Calculated properties

HISS run on near-interfacial Si-site C in the SiO₂/4H-SiC(11̄00) system, distance to interface 1: 2.0 Å, within 4H-SiC, site coordination: 4 C (remark: one site in one model; one charge is only metastable; the same calculation in HSE06 missed its lab check) finished: (-1/-2) charge transition level above the VBM of 4H-SiC = 4.02 eV